Simulation summary

[PET-OMat-S (machine-learned potential)] Pb3Sn2SeTe4 (space group I4mm): lowest zone-center optical phonon frequency (negative if imaginary) = -35.58 cm^-1
[SG4] Hg₂SnSiAs₄ (space group I-4, #82): single-crystal elastic constant C44 = 35.11 GPa, Poisson's ratio (Hill) = 0.316, longitudinal wave velocity of the polycrystalline aggregate = 3.753 km/s, isotropic aggregate VS = 1.949 km/s, Debye temperature (elastic) = 219.6 K
[HSE06+D3(BJ)] SbPTeSe₂ (space group Cm, #8): calculated electronic band gap = 0.33 eV
[HSE06+D3] CS₂ (space group Cmce, #64), at a pressure of 6 GPa: longest C–neighbour distance in the first coordination sphere = 1.537 Å, ΔV/V0 = -35.74 %
[PBEsol] Al₆BAs₇ (space group R3m, #160): isotropic aggregate VS = 3.271 km/s, Debye temperature (elastic) = 389.4 K
[LDA] Cu₂CdSiS₂Se₂ (space group Fmm2, #42): volume per atom = 19.6 Å3/atom
[SevenNet-l3i5 (machine-learned potential)] MgLaCoAl₂ (space group P4/mmm, #123): polycrystalline shear modulus in the Voigt-Reuss-Hill approximation = 31.20 GPa, modulus of elasticity (Hill average) = 82.39 GPa, single-crystal elastic constant C11 = 171.3 GPa, single-crystal elastic constant C12 = 32.34 GPa, single-crystal elastic constant C13 = 28.59 GPa, single-crystal elastic constant C33 = 166.6 GPa
[HSE06+D3(BJ)] Cu₂TeBr₆ (space group R-3, #148): calculated electronic band gap = 2.42 eV